Simulation summary

We ran optB88-vdW on V_Sr^0 (site 1 of 7) in tetragonal BaSr15 [#123] (32-atom supercell) and found that its N(E) within ~0.4 eV of EF is 1.431 states/eV per atom. We ran r2SCAN on Mo_Sb in triclinic Y6Sb2As3Te [#2] (on 1 of 6 sublattice sites) and found that its N(E) within ~0.4 eV of EF is 0.254 states/eV per atom, its spin polarization near EF is -9.47 % and its largest atomic spin magnetic moment is 1.936 μB. We ran r2SCAN on monoclinic Fe3Co8Ni2 [#12] and found that its N(E) within ~0.4 eV of EF is 0.772 states/eV per atom, its spin polarization near EF is -66.19 % and its largest atomic spin magnetic moment is 2.850 μB. When Hf_Ti in tetragonal Ti2Te [#139] (on 1 of 18 sublattice sites) is calculated with r2SCAN-L, the N(E) within ~0.4 eV of EF is 0.886 states/eV per atom. We ran MS1 on a two-dimensional crystal of Ti2CF2 and found that its N(E) within ~0.4 eV of EF is 0.322 states/eV per atom. We ran r2SCAN+SOC on Sr_La in cubic LaPdSi [#198] (on 1 of 8 sublattice sites) and found that its N(E) within ~0.4 eV of EF is 0.503 states/eV per atom. We ran r2SCAN+SOC on Sn_i^0 in hexagonal BaCuSn [#187] (24-atom supercell) and found that its N(E) within ~0.4 eV of EF is 0.554 states/eV per atom. When Hf_Ti (site 1 of 7) in monoclinic Ti7WC6N2 [#6] (on 1 of 14 sublattice sites) is calculated with PBEsol, the N(E) within ~0.4 eV of EF is 0.307 states/eV per atom. We ran PBEsol on O_C (next to 3 Hf and 3 W) in rhombohedral Hf2Nb2WC5 [#160] (on 1 of 20 sublattice sites) and found that its N(E) within ~0.4 eV of EF is 0.299 states/eV per atom. When orthorhombic Nb2VNi [#40] is calculated with r2SCAN+rVV10, the N(E) within ~0.4 eV of EF is 1.181 states/eV per atom and the alloy formation enthalpy from the Pm-3n parent compounds V3Ni and Nb3Ni is 43.28 meV per atom. We ran r2SCAN+rVV10 on tetragonal Sr2TiPd3As4 [#115] and found that its N(E) within ~0.4 eV of EF is 0.438 states/eV per atom. When Au_Sr^0 (14-fold site) in tetragonal Sr4Au2N [#139] (35-atom supercell) is calculated with HSE12s, the N(E) within ~0.4 eV of EF is 0.413 states/eV per atom. When trigonal InAl5P3As3 [#156] is calculated with SCAN, the N(E) within ~0.4 eV of EF is 0.216 states/eV per atom. We ran r2SCAN on Co_Cu in tetragonal NbPd6Cu [#123] (on 1 of 4 sublattice sites) and found that its N(E) within ~0.4 eV of EF is 0.691 states/eV per atom, its spin polarization near EF is -6.33 %, its total magnetization of the cell is 2.911 μB and its largest atomic spin magnetic moment is 2.358 μB. When V_Ag^0 (next to 8 Ag, 2 Mg and 4 Y) in tetragonal MgY2Ag5 [#139] (32-atom supercell) is calculated with r2SCAN, the N(E) within ~0.4 eV of EF is 0.510 states/eV per atom. When Mg_Ta (site 1 of 2) in 4Hb-TaS2 (on 1 of 12 sublattice sites) is calculated with LDA, the N(E) within ~0.4 eV of EF is 0.468 states/eV per atom.